Calculated properties

| Formula | Case | Method | Remark | Lower limit of log10 of the uptake rate on Cu(111) over that on SiO2 (150 °C) | Lower limit of log10 of the uptake rate on Cu(111) over that on SiO2 (250 °C) | Lower limit of log10 of the uptake rate on Cu(111) over that on SiO2 (350 °C) | Upper limit of log10 of the uptake rate on Cu(111) over that on SiO2 (150 °C) | Upper limit of log10 of the uptake rate on Cu(111) over that on SiO2 (250 °C) | Upper limit of log10 of the uptake rate on Cu(111) over that on SiO2 (350 °C) |
|---|---|---|---|---|---|---|---|---|---|
| bare Cu(111) versus amorphous SiO2 with 4.1 OH per nm² | initial uptake of methoxo(methyl)bis(methylcyclopentadienyl)hafnium after the inhibitor bis(dimethylamino)dimethylsilane (100 Pa; a layer with a one-molecule gap in each cell wherever it stays), precursor at 10 Pa | transition-state theory on optB88-vdW//r2SCAN+rVV10 (no better than guessing on published processes) | r2SCAN+rVV10 missed its lab check on sticking probabilities; first steps on ideal surfaces, not a film's selectivity; one patch of a glass that a learned potential made; the limits are for a further step that takes 1 s or no time; the reference surface relaxed to a lower form; the slab has a lower form; this approach missed its lab check on selectivity; uptake on Cu(111) may be too high; uptake on SiO2 may be too high | -7.0 | -5.6 | -4.6 | 1.2 | 1.0 | 0.9 |